SnS2, sheet / DFT-PBE / EA: 5.13 eV
Al4NiRu (space group R-3m), Pd_Ru, 1 of 4 replaced / AM05 / DOS near E_F (about ±0.4 eV): 0.469 states/eV per atom
WSTe (space group R3m), free-standing 2D crystal, 1 layer thick / DFT (LDA) (remark: doubtful) / ionisation energy: 6.00 eV
β-Ge3N4 (space group P63/m), neutral Ge vacancy, 28-atom cell / DFT-PBE / theoretical largest spacing between adjacent energy levels near the Fermi level: 0.902 eV / theoretical E_gap (HOMO-LUMO): 0.000 eV
Ti2ZrHf2N5 (space group Imm2) / DFT-PBEsol / enthalpy of formation: -1.93 eV/atom
alpha-TiBr3 / rev-vdW-DF2 / lattice parameter a: 6.324 Å / c-axis lattice parameter: 18.57 Å; vs experiment: a = 6.47, c = 18.65 Å (α, 298 K)
ZrHf2C3 (space group Immm) / DFT-PBEsol / volume per atom: 12.4 Å^3/atom
Ta3N5, thin (001)-oriented layer, ca. 10 Å thick, outermost tantalum exchanged for antimony / DFT-PBE / EA: 4.41 eV
SnGeCSi9 (space group Cm) / DFT (r2SCAN) / DOS near E_F (about ±0.4 eV): 0.088 states/eV per atom
ZrTi2CN2(11-20) (space group P3m1), slab thickness = 9.3 Å / PET-OMat-S (machine-learned potential) / E_surf: 2.62 J/m²
CuZrSiAs (space group P4/nmm), V_Zr^0, calculated in a cell of 32 atoms / DFT (LDA) / DOS near E_F (about ±0.4 eV): 0.274 states/eV per atom
SnGeO4 (space group P-421m), (100) surface, 4.7 Å film / PBE0@PBE / EA: 5.04 eV
beta-ZrNCl, free-standing 2D crystal, 1 layer thick / DFT (LDA) / hole conductivity effective mass (directional harmonic mean): 3.557 m₀
Co2GeSi (space group P21), (001) surface, 17.9 Å film / DFT-PBE / workfunction: 4.51 eV
AlGaNP (space group P3m1) / PET-OMat-S+D3(BJ) (machine-learned potential) (remark: without LO-TO splitting) / highest-frequency Γ mode without LO–TO splitting: 661 cm-1
NbTa2N3 (space group R32), Hf_Ta, 1 of 8 replaced / r2SCAN+SOC (remark: doubtful: it includes the strain energy of another functional's geometry) / energy of substitution: -0.25 eV
Ir2Cu (space group I4/mcm), (101) surface, 7.1 Å film / DFT-PBEsol / E_surf: 1.52 J/m²
SnHfO4(001) (space group P2/c), slab thickness = 5.3 Å / HSE06@PBE / theoretical lowest direct band-gap energy E_dir: 3.720 eV
GeBi2Te4 (space group R-3m), free-standing 2D crystal, 1 layer thick / r2SCAN+rVV10 / EA: 4.13 eV
InS (space group P6_3/mmc), free-standing 2D crystal, layer count 3 / vdW-DF-C09 / ionisation energy: 5.94 eV
WNbSi4(100) (space group C2/m), slab thickness = 12.1 Å / rSCAN (remark: doubtful: it includes the strain energy of another functional's geometry) / E_surf: 2.11 J/m²
BiSbTe3 (space group R3m), sheet, 2 layers / DFT (LDA) / EA: 4.64 eV
GaAlSc2O6 (space group Cm) / r2SCAN0 / theoretical band-gap energy: 6.91 eV
zinc-blende GaN (space group F-43m) / HSE06@PBE / theoretical largest spacing between adjacent energy levels near the Fermi level: 3.032 eV / theoretical E_gap (HOMO-LUMO): 3.032 eV; vs experiment: band gap 3.23 eV (zincblende, 298 K)